First-principles data

At the r²SCAN shifted to the HSE06 gap level, CsNaNbOF5 [Pbcn, orthorhombic] shows an index of refraction along a at a wavelength of 589 nm of 1.53, a b-axis refractive index at 589 nm of 1.54 and a refractive index n in the crystallographic c direction at λ = 589 nm of 1.62.
At the r²SCAN+rVV10 shifted to the HSE06 gap level, NaTlCdCl6 [P-31c, trigonal] shows a threshold energy for direct absorption of 1 per micrometer of 3.68 eV, a computed offset of the absorption onset above the band gap of 0.08 eV, a threshold energy for direct absorption of 10 per micrometer of 3.89 eV, a direct optical absorption coefficient α at λ = 589 nm of 0.00 per μm and an ideal solar cell efficiency η (thickness L = 0.5 μm, direct absorption) of 0.6 %.